formula & symmetry & case & functional & remark & result \\
\hline
Cd(IO$_3$)F (1 1 0) surface & P2$_1$2$_1$2$_1$ & - & band alignment (HSE06, as a correction to r²SCAN) & - & HSE06 electron injection barrier from cubic SiC 1.67 eV; HSE06 VBO for holes coming from cubic SiC 1.53 eV; min(CBO, VBO) vs. cubic SiC (HSE06, most stable face) 1.53 eV \\
hafnon (hafnium silicate) & - & (1 0 0)-oriented surface & band alignment (HSE06, as a correction to r²SCAN) & - & HSE06 electron injection barrier from cubic SiC 2.47 eV; HSE06 VBO for holes coming from cubic SiC 2.55 eV; min(CBO, VBO) vs. cubic SiC (HSE06, most stable face) 2.47 eV \\
Ag3VO4 & C2/c & (11-1) surface & band alignment (HSE06, as a correction to r²SCAN) & about 0.6 eV more on a face of like energy & HSE06 electron injection barrier from cubic SiC 0.11 eV \\
BiGaTeO$_6$ (0001) surface & P312 & - & band alignment (HSE06, as a correction to r²SCAN) & - & HSE06 electron injection barrier from cubic SiC 2.16 eV; HSE06 VBO for holes coming from cubic SiC -0.76 eV; min(CBO, VBO) vs. cubic SiC (HSE06, most stable face) -0.76 eV \\